Calculated properties

reduced-density amorphous InGaZnO<sub>4</sub> (ρ = 5.24 g cm⁻³), In atom (neighbours O at 2.02, 2.11, 2.11 and 2.19 Å; nearest metal Ga at 3.12 Å; 1.82 Å from the defect) at an O vacancy holding one H (charge 0; as H on metal; the missing O was bonded to 2 In and 1 Zn; nearest metals In at 1.8 Å, In at 1.9 Å, Zn at 2.2 Å, Zn at 2.5 Å and In at 3.5 Å)
functional: r²SCAN
remark: a learned potential made the glass; this form is never the stable one in HSE06
net s spin on the atom (in its PAW sphere): 0.020 electrons
net p spin on the atom (in its PAW sphere): 0.034 electrons
net d spin on the atom (in its PAW sphere): 0.011 electrons